| formula | symmetry | functional | remark | formation energy [eV/atom] |
|---|---|---|---|---|
| tetragonal HfAu2 | I4/mmm | PBEsol | - | -0.6 |
| Cd3HgSTe3 | Pm | PET-OMAD-S (machine-learned potential) | - | -0.3 |
| trigonal TiSiC2 | P3m1 | LDA | doubtful: it includes the strain energy of another functional's geometry | -0.1 |
| monoclinic ordered ReS1.5Se0.5 | Pm | LDA | doubtful: it includes the strain energy of another functional's geometry | -0.5 |
| hexagonal HfSiC2 | P6_3mc | PET-OMat-S (machine-learned potential) | - | 0.0 |
| rhombohedral In2Ga2N3F3 | R3 | r2SCAN | doubtful: it includes the strain energy of another functional's geometry | -1.2 |
| tetragonal Sc2Ru3Cu3C2 | P-4m2 | r2SCAN | - | -0.1 |
| CoIrAl5 | Cm | PBEsol | - | -0.3 |
| orthorhombic ordered Cd0.2Zn0.8O | Imm2 | MACE-MPA-0 (machine-learned potential) | - | -1.5 |
| monoclinic HfNb3Si4 | Pm | PBE | - | -0.6 |
| trigonal InGa2Al3P6 | P31m | PBE | - | -0.5 |
| monoclinic ordered PtGe0.125Si0.875 | Pm | vdW-DF-cx | doubtful: it includes the strain energy of another functional's geometry | -0.6 |
| cubic Na2InSn | F-43m | r2SCAN | - | -0.2 |
| orthorhombic TaNbS5 | Pmn2_1 | MS2 | doubtful: it includes the strain energy of another functional's geometry | -0.7 |
| orthorhombic Sn2CGe | Pmm2 | PBEsol | - | 0.6 |
| monoclinic Y2GeSiO7 | Cm | vdW-DF-cx | doubtful: it includes the strain energy of another functional's geometry | -3.0 |